DFT results

Q: What does r2SCAN give for BaPd₁₂Ge₆ (space group R3̄m, rhombohedral)?
A: The nearest neighbours (Pd–Ge) is 2.46 Å and the nearest neighbours (Ba–Pd) is 3.56 Å.

Q: What does HSE06 give for NaBiCd2O4 (space group I-4m2)?
A: The calculated band gap is 1.4 eV.